{"compound": "c-silicon", "system": "complex formed by a substitutional In impurity and a substitutional In impurity, charge -1, spin 1/2, about D3d symmetry, nucleus: Si with 4 Si at 2.34 to 2.37 Å, 3.71 Å from the atom with the most spin, mean of 6 alike", "method": "PBEsol on HSE06 geometries", "remark": "the isotropic part lacks core polarization", "isotropic part of the ²⁹Si hyperfine tensor [MHz]": -14.3, "²⁹Si anisotropic HFCC A_aniso (A∥ = A_iso + 2A_aniso) [MHz]": -2.57}
{"compound": "4H-SiC", "space_group": "P63mc", "system": "F on C's site, 4H polytype, charge 0, spin 1/2, on the quasi-cubic site of C, about Cs symmetry, nucleus: Si with 4 C at 1.88 to 1.89 Å, 2.87 Å from the atom with the most spin, mean of 2 alike", "method": "PBEsol on HSE06 geometries", "remark": "the isotropic part lacks core polarization", "isotropic part of the ²⁹Si hyperfine tensor [MHz]": -16.5, "²⁹Si anisotropic HFCC A_aniso (A∥ = A_iso + 2A_aniso) [MHz]": -0.57}
{"compound": "beta-silicon nitride", "system": "complex formed by H in an interstitial position and H in an interstitial position, charge -1, spin 1/2, about Cs symmetry, nucleus: Si with 4 N at 1.71 to 1.73 Å, 3.13 Å from the atom with the most spin, mean of 2 alike", "method": "r2SCAN on HSE06 geometries", "remark": "this charge is never the stable one; the isotropic part lacks core polarization", "isotropic part of the ²⁹Si hyperfine tensor [MHz]": -93.7, "²⁹Si anisotropic HFCC A_aniso (A∥ = A_iso + 2A_aniso) [MHz]": -3.87}
{"compound": "low quartz (silica)", "system": "complex formed by substitutional B on the Si site and substitutional N on the O site, charge 0, spin 1, about C1 symmetry, nucleus: Si with 3 O at 1.59 to 1.60 Å and 1 N at 1.78 Å, 1.78 Å from the atom with the most spin", "method": "hybrid DFT (HSE06)", "remark": "the ground state is unsure; HSE06, which gave the structure, may spread the hole too far; the isotropic part lacks core polarization", "isotropic part of the ²⁹Si hyperfine tensor [MHz]": 25.5, "²⁹Si anisotropic HFCC A_aniso (A∥ = A_iso + 2A_aniso) [MHz]": -0.80}